{"compound": "B2 Mo0.5W0.5", "space_group": "Pm-3m, cubic", "method": "EAM (force field)", "energy of mixing from Mo and W in the Im-3m structure [meV/atom]": 12.64}
{"compound": "cubic ordered Mo0.75W0.25", "space_group": "Fm-3m, cubic", "method": "RPBE", "remark": "doubtful: it includes the strain energy of another functional's geometry", "energy of mixing from Mo and W in the Im-3m structure [meV/atom]": 6.286}